fivefold site of ScF₃(100), reaction Sc(SCH3)3* → Sc vacancy + Sc(SCH3)3(g) at a top Sc atom (originally bonded to 5 F), 1.62 nm² cell | r2SCAN+rVV10 (remark: not checked against measurements; a state may be metastable; includes a rearrangement of the surface; the vacancy's form may be peculiar to r2SCAN+rVV10) | ΔE_des of the etch product: 5.93 eV
fluorinated bixbyite In2O3(111), with 3.4 F per nm², reaction In(N2H4)2* + 3 F* → In vacancy + InF3(N2H4)2(g) at a top In atom (originally bonded to 3 O and 3 F), 1.78 nm² cell | r2SCAN+rVV10 (remark: not checked against measurements; a state may be metastable) | ΔE_des of the etch product: 4.44 eV
GaF3(01-12) with one added GaF3 unit, reaction Ga(NMe2)* + 2 F* → GaF2(NMe2)(g) at the added Ga atom (originally bonded to 6 F), 2.01 nm² cell | ωB97M-V//r2SCAN+rVV10 (remark: not checked against measurements; a state may be metastable) | ΔE_des of the etch product: 3.44 eV
α-AlF₃(011̄2) with a single AlF₃ ad-unit, reaction Al(acnac)2* + F* → AlF(acnac)2(g) (acnac = 4-iminopent-2-en-2-olate) at the added Al atom (originally bonded to 5 F), 1.92 nm² cell | r2SCAN+rVV10 (remark: not checked against measurements) | ΔE_des of the etch product: 3.71 eV
ZnF₂(110) surface, reaction Zn(PMe3)2* + 2 F* → Zn vacancy + ZnF2(PMe3)2(g) at a top Zn atom (originally bonded to 5 F), 1.65 nm² cell | RPBE//r2SCAN+rVV10 (remark: not checked against measurements; a state may be metastable) | ΔE_des of the etch product: 1.42 eV
amorphous ZrF4, reaction Zr(NMe2)3* + F* → Zr vacancy + ZrF(NMe2)3(g) at a top Zr atom (originally bonded to 6 F), 1.39 nm² cell | r2SCAN+rVV10 (remark: not checked against measurements; a state may be metastable; one site of one small amorphous model) | ΔE_des of the etch product: 3.32 eV
bare beta-Ga₂O₃(010), reaction GaCl3(THF)* + 3 H* (on O) → Ga vacancy holding 3 H + GaCl3(THF)(g) at a top Ga atom (originally bonded to 3 O), 1.37 nm² cell | ωB97M-V//r2SCAN+rVV10 (remark: not checked against measurements; a state may be metastable; the surface is metastable, as it has a lower form) | ΔE_des of the etch product: 3.06 eV
MnCl₂(101̄4) surface, reaction Mn(acnac)2* → Mn vacancy + Mn(acnac)2(g) (acnac = 4-iminopent-2-en-2-olate) at a top Mn atom (originally bonded to 5 Cl), 1.58 nm² cell | HSE06-D3(BJ)//r2SCAN+rVV10 (remark: not checked against measurements; a structure isn't fully relaxed; another spin state is close in energy) | ΔE_des of the etch product: 3.02 eV
clean MgO(100), reaction Mg(dmae)2* + 2 H* (on O) → Mg vacancy holding 2 H + Mg(dmae)2(g) (dmae = 2-dimethylaminoethoxide) at a top Mg atom (originally bonded to 5 O), 1.41 nm² cell | HSE06-D3(BJ)//r2SCAN+rVV10 (remark: not checked against measurements; a state may be metastable; crowded by its periodic images) | ΔE_des of the etch product: 4.12 eV
LaCl₃(101̄0) surface, reaction La(OiPr)* + 2 Cl* → La vacancy + LaCl2(OiPr)(g) at a top La atom (originally bonded to 8 Cl), 1.96 nm² cell | RPBE//r2SCAN+rVV10 (remark: not checked against measurements) | ΔE_des of the etch product: 1.84 eV
m-ZrO₂(1̄11) fluorinated to 18.0 F per nm², reaction Zr(dmae)3* + F* → Zr vacancy + ZrF(dmae)3(g) (dmae = 2-dimethylaminoethoxide) at a top Zr atom (originally bonded to 6 F; already out on the surface, 6.4 Å from its lattice site), in a rebuilt form of the surface, 1.33 nm² cell | rev-vdW-DF2//r2SCAN+rVV10 (remark: not checked against measurements; crowded by its periodic images; includes a rearrangement of the surface; the surface has many rebuilt forms, and lower ones may exist; the surface is metastable, as it has a lower form) | ΔE_des of the etch product: 3.46 eV
fluorinated α-Al2O3(0001), with 10.2 F per nm², reaction Al(CH3COO)3* → Al vacancy + Al(CH3COO)3(g) at a top Al atom (originally bonded to 3 F and 3 O), in a rebuilt form of the surface, 1.37 nm² cell | r2SCAN+rVV10 (remark: not checked against measurements; the surface has many rebuilt forms, and lower ones may exist) | ΔE_des of the etch product: 6.12 eV